- (10-14) rhombohedral Sc5N4 surface in No. 166: r²SCAN E_vac − E_F 2.87 eV
- (120) monoclinic Zn2FeU surface in No. 11: r²SCAN E_vac − E_F 3.78 eV
- (10-12) hexagonal ordered Hf0.75Zr0.25N surface in No. 194: r²SCAN E_vac − E_F 2.72 eV
- Co14Al in P42/mnm, (001) surface: r²SCAN E_vac − E_F 4.44 eV
- (105) tetragonal Ag5La4Ba surface in No. 123: r²SCAN E_vac − E_F 2.89 eV
- (001) tetragonal Ru2ZrY surface in No. 123: r²SCAN E_vac − E_F 2.52 eV
- (10-12) trigonal Ir3Si2 surface in No. 164: r²SCAN E_vac − E_F 5.16 eV
- (102) orthorhombic Th2NdN3 surface in No. 70: r²SCAN E_vac − E_F 2.30 eV
- (0001) rhombohedral Al3Ca2Ge surface in No. 166: r²SCAN E_vac − E_F 2.88 eV
- (011) orthorhombic AlZn2Sr2 surface in No. 71: r²SCAN E_vac − E_F 2.18 eV
- YbAu2In in Fm-3m, (111) surface: r2SCAN+rVV10 E_vac − E_F 4.29 eV
- HfTiN in P-3m1, (10-13) surface: r²SCAN E_vac − E_F 3.42 eV